Computed values

Ni(CH3N(CH3)CH2C(CH3)O)* → Ni* + CH3N(CH3)CH2C(CH3)O* on the Al-terminated NiAl(100) surface was studied in optB88-vdW//rev-vdW-DF2 (remark: the same calculation in rev-vdW-DF2 missed its lab check; an earlier saddle may be higher), where its forward barrier Ea,fwd, referenced to the adsorbed reactant equals 0.50 eV.

Within optB88-vdW//rev-vdW-DF2, Rh(hfac)(CO)2* → Rh(hfac)(CO)* + CO* on Rh(111) with 11.4 Al atoms nm⁻² preadsorbed (1.57 nm² cell, hfac: hexafluoroacetylacetonate) (remark: the same calculation in rev-vdW-DF2 missed its lab check on clean surfaces' barriers; the surface itself rearranges; it may split as it lands; the layer has a lower arrangement that the search missed; the search may have missed a lower arrangement of the layer) is found to have a forward barrier Ea,fwd, referenced to the adsorbed reactant of 0.59 eV.